DFT results

Within LDA, delta-HfN (lattice fixed to that of ScN) is found to have a density of states within about 0.2 eV of the Fermi level of 0.306 states/eV per atom and a mean Fermi velocity of 10.90 10⁵ m/s.

MgB2H8 in P-3m1 was studied in PET-OMat-S (machine-learned potential) (remark: doubtful: it includes the strain energy of another functional's geometry), where its formation energy equals -0.12 eV per atom.

Within PBE, NiSi2 in Fm-3m (-3% uniaxial strain along [001]) is found to have a density of states within about 0.2 eV of the Fermi level of 0.300 states/eV per atom, a mean Fermi velocity of 6.738 10⁵ m/s, an energy relative to the unstrained cell of 3.105 meV/atom and a uniaxial stress, positive in tension of -2.200 GPa.

Fe5Co2 in Fmmm (ε_biax = +1.6% in the (001) plane) was studied in PBEsol (remark: doubtful), where its density of states within about 0.2 eV of the Fermi level equals 0.806 states/eV per atom and its energy relative to the unstrained cell equals 5.683 meV/atom.